Computed values

compound, system, method, remark, energy relative to the rutile phase [meV per formula unit]
anatase TiO2 co-doped with 1 Al and 1 P on Ti sites per 16 formula units, "energetically preferred among sampled configurations, mechanically free", r²SCAN+rVV10, this method missed its lab check; the rutile cell can't hold a distortion that may lower it; these methods wrongly put other TiO2 phases below rutile, 8.6